{"formula": "Cd₂SiO₄", "sg": "I-42d", "xc": "MACE-MPA-0 (machine-learned potential)", "formation energy per atom [eV per atom]": -2.0}
{"formula": "Ta₂Ge", "sg": "I4/mmm", "xc": "hybrid DFT (HSE06)", "formation energy per atom [eV per atom]": -0.2}
{"formula": "LaRhF₆", "sg": "R-3", "xc": "AM05", "remark": "doubtful: it relaxed to a cell whose proportions differ from the given one's by over 8%", "formation energy per atom [eV per atom]": -2.9}
{"formula": "Ti₃Rh", "sg": "Pm-3n", "xc": "DFT (PBEsol)", "formation energy per atom [eV per atom]": -0.4}
{"formula": "NaNO3", "sg": "R32", "xc": "DFT (PBEsol)", "formation energy per atom [eV per atom]": -1.0, "observed": "NaNO3 (R-3c): formation enthalpy = -467 kJ/mol (298 K)"}
{"formula": "TaMoPt2Al4", "sg": "Pmmm", "xc": "hybrid DFT (HSE06)", "formation energy per atom [eV per atom]": -0.6}
{"formula": "HfSn2S5Se", "sg": "P3m1", "xc": "BEEF-vdW", "remark": "doubtful: it relaxed to a cell whose proportions differ from the given one's by over 8%", "formation energy per atom [eV per atom]": -0.8}
{"formula": "PbSnSeTe", "sg": "P21/m", "xc": "PET-MAD-S 1.6 (machine-learned potential)", "formation energy per atom [eV per atom]": -0.5}
{"formula": "Rh₄NiAu", "sg": "P4/mmm", "xc": "DFT (LDA)", "remark": "doubtful: it includes the strain energy of another functional's geometry", "formation energy per atom [eV per atom]": 0.1}
{"formula": "Na₂InRhCl₆", "sg": "R3", "xc": "DFT (r2SCAN)", "formation energy per atom [eV per atom]": -1.4}
{"formula": "ZrAgSn", "sg": "I4mm", "xc": "OFR2", "formation energy per atom [eV per atom]": -0.1}
{"formula": "LaIrGa₃", "sg": "I4mm", "xc": "vdW-DF-C09", "formation energy per atom [eV per atom]": -0.7}